DFT results

HSE06-D3(BJ)//r²SCAN+rVV10 gives the reaction Al-O-H* + InMe3 → Al-O-InMe2* + CH4 (next cycle's ligand exchange; following O-H* + AlMe3 → O-AlMe2* + CH4 and then O-AlMe2* + H2O → O-AlMe(OH)* + CH4 and then O-AlMe(OH)* + H2O → O-Al(OH)2* + CH4; the grafted Al is bonded to one O and one OH of the surface) on SiO$_2$(101) (α-cristobalite, 4.9 single silanols/nm²) (1.63 nm² cell) (remark: the reference surface relaxed to a lower form; the starting fragment isn't quite the equation's) a calculated gap of the thin slab with its surface states (before the step) of 7.18 eV, a highest occupied level of the slab (before the step, relative to vacuum) of -8.49 eV, a lowest unoccupied level of the slab (before the step, relative to vacuum) of -1.32 eV, a calculated gap of the thin slab with its surface states (at the transition state) of 5.84 eV, a calculated gap of the thin slab with its surface states (after the step, with any gaseous product gone) of 6.28 eV and a highest occupied level of the slab (after the step, with any gaseous product gone, relative to vacuum) of -7.37 eV.